Computed values

Nb8V2Mo in C2/m, monoclinic, (100) surface plane, t_film = 7.5 Å by HSEsol => calculated band gap 0.0 eV
CaAu2Ge2 in Fmmm by r2SCAN meta-GGA => calculated band gap 0.0 eV
Ca2CdO3 in Immm, orthorhombic, (001) surface plane, t_film = 15.0 Å by DFT-LDA => calculated band gap 1.5 eV
Pb6Se5Te in C2/m by HISS => calculated band gap 1.0 eV